Computed values

r²SCAN+rVV10 gives Co2FeRuS5 in P2_1 a largest local moment of 3.30 Bohr magnetons, a μ0M of 0.00 T and a magnitude of the spin polarisation of the Fermi-level density of states of 0.00 %. r²SCAN+rVV10 gives LaMnRuO6 in P312 a largest local moment of 2.44 Bohr magnetons, a μ0M of 0.00 T and a FM stabilisation energy against the most favourable competing order of -78 meV per magnetic atom. DFT-r2SCAN predicts that ordered MnHg0.5Cd0.5 in Fm-3m has a largest local moment of 4.20 Bohr magnetons, a μ0M of 0.00 T, a magnitude of the spin polarisation of the Fermi-level density of states of 0.00 % and a FM stabilisation energy against the most favourable competing order of -25 meV per magnetic atom. DFT-r2SCAN predicts that Ti4Cr2Ge5 in Ibam has a largest local moment of 2.41 Bohr magnetons, a μ0M of 0.00 T, a magnitude of the spin polarisation of the Fermi-level density of states of 0.00 % and a FM stabilisation energy against the most favourable competing order of -148 meV per magnetic atom. DFT-r2SCAN predicts that BaGeIrO6 in P-31c (remark: the magnetic order is undecided) has a largest local moment of 1.09 Bohr magnetons and a μ0M of 0.00 T. DFT-r2SCAN gives CaMgFeTe3 in P1 a largest local moment of 3.07 Bohr magnetons, a μ0M of 0.00 T and a FM stabilisation energy against the most favourable competing order of -162 meV per magnetic atom. r²SCAN+rVV10 predicts that Ti2OsTe4 in Cm (remark: the magnetic order is undecided) has a largest local moment of 1.31 Bohr magnetons, a μ0M of 0.00 T, a magnitude of the spin polarisation of the Fermi-level density of states of 0.00 % and a FM stabilisation energy against the most favourable competing order of -1.9 meV per magnetic atom. DFT-r2SCAN predicts that Fe3CoCuAl5 in Pm (remark: the magnetic order is undecided) has a largest local moment of 2.27 Bohr magnetons, a μ0M of 0.05 T, a magnitude of the spin polarisation of the Fermi-level density of states of 6 % and a FM stabilisation energy against the most favourable competing order of -58 meV per magnetic atom. DFT-r2SCAN predicts that V2MnIn5 in P4/mbm has a largest local moment of 3.78 Bohr magnetons, a μ0M of 0.00 T, a magnitude of the spin polarisation of the Fermi-level density of states of 0.00 % and a FM stabilisation energy against the most favourable competing order of -157.5 meV per magnetic atom. r²SCAN+U predicts that HfWO4 in P-1 (remark: the magnetic order is undecided) has a largest local moment of 0.95 Bohr magnetons, a μ0M of 0.29 T and a FM stabilisation energy against the most favourable competing order of 0.0 meV per magnetic atom. DFT-r2SCAN predicts that La6NbNi in P4/nmm has a largest local moment of 0.12 Bohr magnetons, a μ0M of 0.01 T, a magnitude of the spin polarisation of the Fermi-level density of states of 4 % and a FM stabilisation energy against the most favourable competing order of 62 meV per magnetic atom. DFT-r2SCAN gives CoIr in I4_1/amd a largest local moment of 1.86 Bohr magnetons, a μ0M of 0.86 T, a magnitude of the spin polarisation of the Fermi-level density of states of 27 % and a FM stabilisation energy against the most favourable competing order of 4 meV per magnetic atom.